Computed values

formula	space group	system	method	result	observed
Al₃B₂N₃P₂	No. 160	-	SevenNet-0 (machine-learned potential)	lowest zone-centre optic mode frequency (negative when imaginary) 80.02 cm⁻¹	-
AsC₄Nb₆P₃Ti₂	No. 8	-	SevenNet-0 (machine-learned potential)	lowest zone-centre optic mode frequency (negative when imaginary) 88.71 cm⁻¹	-
AuFeHfSi₂	No. 119	-	PET-OMat-S (machine-learned potential)	lowest zone-centre optic mode frequency (negative when imaginary) 52.82 cm⁻¹	-
dibarium trisilicate	No. 4	(001) biaxial strain, ε = -1.5%	r²SCAN	lowest zone-centre optic mode frequency (negative when imaginary) 57.40 cm⁻¹; average high-frequency dielectric constant 2.709; orientationally averaged refractive index in the long-wavelength limit 1.646	unstrained Ba2Si3O8 (orthorhombic): refractive index 1.645 (single crystal, at 589 nm, greatest principal value)
KGaTe2	Cccm	-	PBEsol	lowest zone-centre optic mode frequency (negative when imaginary) 11.43 cm⁻¹	-
C₁₇H₂₂B₁₀	No. 2	1.5 GPa	rVV10	lowest zone-centre optic mode frequency (negative when imaginary) 55.74 cm⁻¹	-
AuVZr₂	No. 123	-	PBEsol	lowest zone-centre optic mode frequency (negative when imaginary) 109.1 cm⁻¹	-
Mg₂Pu	No. 227	-	PET-OMat-S (machine-learned potential)	lowest zone-centre optic mode frequency (negative when imaginary) 54.44 cm⁻¹	-